At the r²SCAN+SOC level, In4Se3S (space group P63mc) shows a valence spin splitting of 5 meV, a valence spin splitting coefficient α of 0.11 eV Å, a conduction spin splitting of 0.00 meV and a conduction spin splitting coefficient α of 0.18 eV Å.

At the DFT (r2SCAN) level, Mg3PdPt2 (space group Cmmm) shows an interband ε2 (3 eV) of 8.8 and an interband ε2 (5 eV) of 4.6.

At the r²SCAN+rVV10 level, HgC₄N₂H₄Br₂ (space group Imma) shows a calculated band gap of 2.2 eV.

According to r²SCAN+U, Ag₂FeO₄ (space group Fddd) has a volume of 13 Å³ per atom.

At the DFT (r2SCAN) level, CaRuP (space group P4/nmm) shows a states at the Fermi level of 0.68 per eV per atom.

According to DFT (r2SCAN), Rb₃CmV₂O₈ (space group P3̄m1) has a hole mass (in the ab plane) of 6.7 m_e.

At the DFT (r2SCAN) level, Li₄PbRhO₆ (space group C2) shows an energy above hull of 8 meV/atom, a cohesive energy of 4.21 eV/atom, a density of 5.94 g/cm³ and a formation energy with spin-orbit coupling of -1.557 eV/atom.

At the r²SCAN+rVV10 level, Y₆TeSe₅ (space group C2/m) shows an electrons per atom (filled shells, Y 4d) of 2.2, an electrons per atom (filled shells, Te 5s) of 1.6, a band centre from the Fermi level (filled shells, Te 5s) of -13.02 eV, an electrons per atom (filled shells, Te 5p) of 4.6, a band centre from the Fermi level (filled shells, Te 5p) of -4.55 eV and an electrons per atom (filled shells, Se 4p) of 4.6.

According to hybrid DFT (HSE06), TlFeHfS₃ (space group Cmcm) has a calculated band gap of 0.0 eV.

According to DFT (r2SCAN), BiGaO3 (space group Pmc21) has a mean electron effective mass of 0.45 electron masses.

According to DFT (r2SCAN), Ir2HfSi (space group Cmcm) has a resistivity times mean free path along worst axis of 26.3 ×10⁻¹⁶ Ω m².

According to DFT (r2SCAN), Y₃ScIn₂ (space group Cmmm) has an electrons per atom (filled shells, In 5p) of 2.5 and a band centre from the Fermi level (filled shells, In 5p) of -1.63 eV.